First-principles data

| Formula | System | Method | Smallest interatomic distance between non-bonded adsorbate N and surface Mg atoms [Å] | Maximum change in N–H bond length upon adsorption [Å] |
|---|---|---|---|---|
| NH2 on the fluorinated MgO(111) surface (bridging F, 13.1 per nm²) | not dissociated, surface concentration 1.09E14 cm-2 | r2SCAN+rVV10 | 3.43 | 0.000 |